With r²SCAN+rVV10, we obtain for K₃LaY₂Te₆ [No. 12] a number of electrons in occupied 3p states per K atom of 6.0, a normalized first moment of the occupied K 3p projected density of states about the VBM of -13.63 eV, a number of electrons in occupied 5d states per La atom of 1.8, a number of electrons in occupied 4f states per La atom of 0.2, a normalized first moment of the occupied La 4f projected density of states about the VBM of -0.91 eV and a number of electrons in occupied 4d states per Y atom of 1.8.
Calculations on Zn₂SnSe₄ [No. 121] with r²SCAN+rVV10 yield a m*_DOS (electrons) of 0.19 mₑ, an effective conduction band density of states (300 K) of 2e+18 cm⁻³, an energy difference between the first and second conduction bands of 1.34 eV, a m_h* of 0.75 mₑ, an effective hole mass for density of states calculations of 1.5 mₑ and a VB effective density of states at 300 K of 4.7e+19 cm⁻³.
Calculations on Mg₅NiAg [No. 123] with r²SCAN yield a worst-axis resistivity scaling figure of merit ρ_0 × λ of 10.1 ×10⁻¹⁶ Ω m².
With r²SCAN, we obtain for Ba₂(TeO₂)(TeO₃) [No. 6] a m*_DOS (electrons) of 2.6 mₑ, an effective conduction band density of states (300 K) of 1.1e+20 cm⁻³, an energy difference between the first and second conduction bands of 1.58 eV, a m_h* of 1.1 mₑ, an effective hole mass for density of states calculations of 1.7 mₑ and a VB effective density of states at 300 K of 5.8e+19 cm⁻³.
Calculations on YbGeI₄ [No. 12] with r²SCAN+rVV10 yield a m_e* along b of 0.23 mₑ, a conduction-band effective mass at 6° from the a axis of 0.71 mₑ and an effective electron mass at 6° to the ab-plane normal of 2.5 mₑ.
With HSE06, we obtain for Fr₂MgSe₂ [No. 72] a calculated band gap of 2.80 eV.
With r²SCAN shifted to the HSE06 gap, we obtain for KNaBi₂Ti₄O₁₂ [No. 38] a direct absorption onset at α = 1 μm⁻¹ of 4.54 eV, a calculated blueshift of the absorption onset from the bandgap of 0.56 eV, a direct absorption onset at α = 10 μm⁻¹ of 4.90 eV, a direct-transition absorption coefficient α(589 nm) of 0.00 per μm and an ideal solar cell efficiency for a 0.5 μm thick absorber with direct absorption only of 0.0 %.
Calculations on C₃H₉Br₂N [No. 14] with r²SCAN+rVV10 yield a B/G of 2.43, a v_l of 3.00 km/s, a shear-wave speed c_s of 1.55 km/s, a mean acoustic wave velocity of 1.73 km/s, a Θ_D of 232 K and an amorphous limit of the lattice thermal conductivity of 0.69 W/m-K.
With r²SCAN, we obtain for Sc2NiSn2 [C2/m] a Drude plasma frequency of 2.60 eV, a root-mean-square Fermi velocity of 2.65 ×10⁵ m/s, a ρλ of 21.7 ×10⁻¹⁶ Ω m², a lowest Drude plasma frequency of 2.20 eV, an ω_p,max of 2.86 eV and a ρ × λ (best axis) of 19.2 ×10⁻¹⁶ Ω m².
With r²SCAN+rVV10, we obtain for FrGdCuS3 [Cmcm] a V/N of 27.1 Å3/atom.
Calculations on RaGa(BO₃)F₂ [No. 176] with r²SCAN yield a m*_DOS (electrons) of 0.44 mₑ, an effective conduction band density of states (300 K) of 7.4e+18 cm⁻³, an energy difference between the first and second conduction bands of 1.40 eV, a m_h* of 3.8 mₑ, an effective hole mass for density of states calculations of 12 mₑ and a VB effective density of states at 300 K of 1e+21 cm⁻³.
Calculations on 18R-ZnS [No. 160] with r²SCAN yield a m*_DOS (electrons) of 0.20 mₑ, an effective conduction band density of states (300 K) of 2.2e+18 cm⁻³, an energy difference between the first and second conduction bands of 0.77 eV, a m_h* of 1.1 mₑ, an effective hole mass for density of states calculations of 1.8 mₑ and a VB effective density of states at 300 K of 6.2e+19 cm⁻³. Experimentally, ZnS (phase not stated) has a hole mass of 0.58 m_e (300 K, zincblende and wurtzite not distinguished).
With r²SCAN+rVV10, we obtain for Sr₂AcPaP₄ [No. 10] a mean Bader charge on strontium atoms of 1.44 e, a mean Bader charge on actinium atoms of 1.84 e, a mean Bader charge on protactinium atoms of 2.03 e and a mean Bader charge on phosphorus atoms of -1.69 e.
With r²SCAN, we obtain for BaSn(SO₄)₂ [No. 147] a K_0 of 27 GPa.
Calculations on NdOsO₄ [No. 33] with r²SCAN yield a number of electrons in occupied 5d states per Nd atom of 1.1, a normalized first moment of the occupied Nd 5d projected density of states about the VBM of -4.19 eV, a number of electrons in occupied 5d states per Os atom of 5.3, a normalized first moment of the occupied Os 5d projected density of states about the VBM of -4.49 eV, a number of electrons in occupied 2p states per O atom of 4.9 and a normalized first moment of the occupied O 2p projected density of states about the VBM of -3.96 eV.
Calculations on NiZn4 [I4/m] with r²SCAN yield a shortest Zn–Zn distance of 2.58 Å and a nearest-neighbour bond length d(Ni–Zn) of 2.60 Å.